According to HSE06, the Y(Al)-Cl(O) complex in α-alumina (charge +2, spin 1/2, about C1 symmetry, nucleus: O with 3 Al at 1.87 to 2.00 Å, with the most spin) has a p-projected spin magnetization within the atom's PAW sphere of 0.568 electrons.